Computed values

formula  symmetry  case  theory  remark  result
ZrAuZn2  Fm-3m  (110) surface, 4.5 Å film  r2SCAN meta-GGA  -  mean NN distance 2.787 angstrom; film thickness t from the outermost nuclear positions 3.254 angstrom; minimum interatomic distance 2.776 angstrom
triclinic LaNiCu11  P-1, No. 2  neutral interstitial hydrogen, supercell size: 26 atoms  HSE12s  -  density of states within about 0.4 eV of the Fermi energy 0.263 states/eV per atom
ScTiCu4Al2  I41/amd  -  DFT-LDA  -  density of states within about 0.4 eV of the Fermi energy 0.320 states/eV per atom
Sn4Ge10SiC  P1  -  HSE06 hybrid DFT  doubtful: it includes the strain energy of another functional's geometry  Sn2Ge5Si–Sn2Ge5C mixing energy (Cm endmembers as reference) 10.09 meV atom⁻¹
CuGa2AsTe2  -  (100)-cut slab, ≈10-Å-thick layer, indices in the ordered crystal's lattice basis  HISS  -  computed direct band gap 0.649 eV
tetragonal CaAu2GaAl (100)  I-4m2, No. 119  slab thickness = 8.3 Å  AM05  doubtful: it includes the strain energy of another functional's geometry  surface energy 1.12 J m⁻²
rhombohedral Ca2HgI4  R-3m, No. 166  silver dopant on a mercury site, sublattice concentration 1/4  HSE06 hybrid DFT  -  computed widest DOS gap near the Fermi level E_F 1.926 eV; computed E_gap (HOMO-LUMO) 0.000 eV
monoclinic PtPd5 (010)  C2/m, No. 12  slab thickness = 8.2 Å  TM  doubtful: it includes the strain energy of another functional's geometry  surface energy 2.20 J m⁻²
hexagonal AgNiS2 (11-20)  P6_3/mmc, No. 194  slab thickness = 5.0 Å  DFT (PBEsol)  -  WF 5.25 eV
monoclinic CaAs2 (010)  P2_1/m, No. 11  slab thickness = 5.7 Å  DFT (PBEsol)  -  computed band gap 0.00 eV
rhombohedral LaNiAl4Ge2 (10-10)  R-3m, No. 166  slab thickness = 4.7 Å  HSE06 hybrid DFT  -  computed band gap 0.00 eV
monoclinic Ta2Nb2SeS11  Pm, No. 6  -  MVS  -  strong-absorption edge at α = 10 × 10⁴ cm⁻¹ 1.488 eV; reflectance R at λ = 589 nm 39.94 %; optical constant n at 589 nm 4.219; optical constant k at λ = 589 nm 0.927; optical constant n at 193 nm 1.838; optical constant k at λ = 193 nm 2.267
monoclinic Ca3Ga4Si2  C2/m, No. 12  -  r²SCAN+D3(BJ)-ATM  -  density of states within about 0.2 eV of the Fermi energy 0.267 states/eV per atom
tetragonal TlCuF3  I4/mcm, No. 140  neutral thallium monovacancy, 30-atom supercell, elemental reference states  TM  doubtful: it includes the strain energy of another functional's geometry  defect formation energy 2.90 eV
tetragonal Ni5Ga2Sb (100)  I4/mmm, No. 139  slab thickness = 7.5 Å  HSE06 hybrid DFT  doubtful: it includes the strain energy of another functional's geometry  surface energy 1.49 J m⁻²
hexagonal AuZn5  P-62m, No. 189  -  PET-OMat-S (machine-learned potential)  -  E_form -0.11 eV atom⁻¹
rhombohedral SnGeIn4Se8  R3m, No. 160  neutral indium monovacancy (6-fold site), 28-atom supercell, elemental reference states  PET-MAD-S 1.6 (machine-learned potential)  -  defect formation energy 1.60 eV
LaBiO3  R-3  (10-11) surface, 10.2 Å film  HSE06 hybrid DFT  -  computed direct band gap 4.069 eV
monoclinic ZrAl3  C2/m, No. 12  -  DFT (PBEsol)  doubtful: it relaxed to a cell whose proportions differ from the given one's by over 8%  density of states within about 0.4 eV of the Fermi energy 0.264 states/eV per atom
rhombohedral Sb2S2Te  R-3m, No. 166  -  PET-OMat-S+D3(BJ) (machine-learned potential)  -  V/N 26.6 Å³/atom
tetragonal ZrPd4Zn5 (110)  P4/mmm, No. 123  slab thickness = 4.3 Å  HSE12s  doubtful  density of states within about 0.2 eV of the Fermi energy 0.505 states/eV per atom
RuPtNi2Al4  P4mm  neutral Ru vacancy, 32-atom cell  HSE06 hybrid DFT  -  density of states within about 0.4 eV of the Fermi energy 0.307 states/eV per atom
B1 ScS  -  arsenic dopant on a scandium site, sublattice concentration 1/16  DFT-LDA  doubtful: it includes the strain energy of another functional's geometry  energy of substitution 6.33 eV
SrAuZn3  I4mm  (100) surface, 8.5 Å film  HSE06 hybrid DFT  doubtful: it includes the strain energy of another functional's geometry  surface energy 0.79 J m⁻²